[HSE06 on r2SCAN geometries] amorphous indium gallium zinc oxide with an atomic ratio of In:Ga:Zn = 3:1:2, In atom (bonded to 7 O at 2.14 to 2.43 Å), defect-free quenched configuration #6 (remark: such values missed their lab check, which had only other elements; a learned potential made the glass): C_Q(¹¹⁵In) = -128 MHz
[HSE06 on r2SCAN geometries] low-density a-InGaZnO4 model with ρ = 5.24 g·cm⁻³, In atom (bonded to 5 O at 2.01 to 2.30 Å), defect-free quenched configuration #6 (remark: such values missed their lab check, which had only other elements; a learned potential made the glass): C_Q(¹¹⁵In) = -345 MHz
[r²SCAN] amorphous-phase In2O3, In atom (bonded to 6 O; 3.81 Å from the defect) at an O vacancy holding one H (charge -1; as H on metal; the missing O was bonded to 3 In; nearest metals In at 2.1 Å, In at 2.4 Å, In at 2.5 Å, In at 3.2 Å and In at 3.6 Å) (remark: such values missed their lab check, which had only other elements; a learned potential made the glass; it may ionize in a larger cell; metals trap two of the electrons, and in HSE06 such forms are almost never as stable as charge +1; includes a lasting rearrangement of the glass; the sign means little, as η is near 1): C_Q(¹¹⁵In) = -65 MHz, asymmetry parameter of the nuclear quadrupole interaction = 0.90
[LAK on r2SCAN geometries] amorphous indium gallium zinc oxide with an atomic ratio of In:Ga:Zn = 2:1:1, In atom (with a share of the trapped electrons; neighbours O at 2.11, 2.20, 2.23, 2.37 and 2.41 Å; nearest metal Ga at 2.87 Å; 1.83 Å from the defect) at an O vacancy (charge 0; the missing O was bonded to 1 In, 1 Ga and 1 Zn; nearest metals Ga at 1.4 Å, In at 1.8 Å, Zn at 2.0 Å, In at 3.6 Å and In at 3.8 Å) (remark: such values missed their lab check, which had only other elements; a learned potential made the glass; the sign means little, as η is near 1): C_Q(¹¹⁵In) = 143 MHz, asymmetry parameter of the nuclear quadrupole interaction = 0.88
[LAK on r2SCAN geometries] amorphous indium gallium zinc oxide with an atomic ratio of In:Ga:Zn = 4:1:1, In atom (bonded to 5 O; 2.62 Å from the defect) at interstitial H (charge +1; as a hydroxyl; nearest metals Zn at 2.4 Å, In at 2.5 Å, In at 2.6 Å, In at 2.7 Å and In at 2.7 Å) (remark: such values missed their lab check, which had only other elements; a learned potential made the glass; the sign means little, as η is near 1): C_Q(¹¹⁵In) = 194 MHz
[HSE06 on r2SCAN geometries] amorphous indium gallium zinc oxide with an atomic ratio of In:Ga:Zn = 2:2:1, In atom (bonded to 6 O; 3.60 Å from the defect) at interstitial H (charge +1; as a hydroxyl; nearest metals In at 2.3 Å, In at 2.6 Å, In at 2.7 Å, In at 2.7 Å and Ga at 3.0 Å) (remark: such values missed their lab check, which had only other elements; a learned potential made the glass; includes a lasting rearrangement of the glass): C_Q(¹¹⁵In) = -202 MHz
[HSE06 on r2SCAN geometries] amorphous indium gallium zinc oxide with an atomic ratio of In:Ga:Zn = 2:1:2, In atom (bonded to 6 O; 3.47 Å from the defect) at interstitial H (charge -1; as H on metal; nearest metals Zn at 1.7 Å, Zn at 1.7 Å, In at 2.7 Å, In at 3.2 Å and Zn at 3.4 Å) (remark: such values missed their lab check, which had only other elements; a learned potential made the glass; usually not the lowest form at this charge): C_Q(¹¹⁵In) = -243 MHz
[LAK on r2SCAN geometries] amorphous In-Ga-Zn oxide (In:Ga:Zn = 10:1:1), In atom (bonded to 5 O; 3.02 Å from the defect) at interstitial H (charge +1; as a hydroxyl; nearest metals In at 2.7 Å, In at 2.7 Å, In at 2.8 Å, In at 2.8 Å and In at 2.9 Å) (remark: such values missed their lab check, which had only other elements; a learned potential made the glass): C_Q(¹¹⁵In) = -101 MHz
[HSE06 on r2SCAN geometries] indium zinc oxide (amorphous, 1 In per 1 Zn), In atom (neighbours O at 2.11, 2.15, 2.26 and 2.28 Å; H at 1.76 Å; nearest metal Zn at 3.00 Å; 1.76 Å from the defect) at an O vacancy holding one H (charge +1; as H on metal; the missing O was bonded to 3 In and 1 Zn; nearest metals In at 2.0 Å, In at 2.3 Å, In at 2.5 Å, Zn at 2.6 Å and Zn at 2.6 Å) (remark: such values missed their lab check, which had only other elements; a learned potential made the glass): C_Q(¹¹⁵In) = -269 MHz, asymmetry parameter of the nuclear quadrupole interaction = 0.50
[LAK on r2SCAN geometries] amorphous In-Ga-Zn oxide (In:Ga:Zn = 3:1:1), In atom (bonded to 5 O at 2.02 to 2.30 Å), defect-free, quenched sample 3 (remark: such values missed their lab check, which had only other elements; a learned potential made the glass; the sign means little, as η is near 1): C_Q(¹¹⁵In) = -346 MHz
[r²SCAN] amorphous indium gallium zinc oxide with an atomic ratio of In:Ga:Zn = 4:2:3, In atom (bonded to 5 O; 3.64 Å from the defect) at an O vacancy holding one H (charge -1; as H on metal; the missing O was bonded to 3 In; nearest metals In at 1.4 Å, In at 2.1 Å, In at 2.3 Å, Zn at 2.9 Å and Zn at 3.3 Å) (remark: such values missed their lab check, which had only other elements; a learned potential made the glass; it may ionize in a larger cell; metals trap two of the electrons, and in HSE06 such forms are almost never as stable as charge +1): C_Q(¹¹⁵In) = -162 MHz, asymmetry parameter of the nuclear quadrupole interaction = 0.72
[HSE06 on r2SCAN geometries] amorphous indium gallium zinc oxide with an atomic ratio of In:Ga:Zn = 5:1:6, In atom (bonded to 5 O; to 6 O without the defect; 2.34 Å from the defect) at an O vacancy (charge 0; the missing O was bonded to 3 In and 1 Zn; nearest metals In at 1.5 Å, Zn at 1.8 Å, In at 2.3 Å, In at 2.9 Å and Zn at 3.3 Å) (remark: such values missed their lab check, which had only other elements; a learned potential made the glass): C_Q(¹¹⁵In) = 271 MHz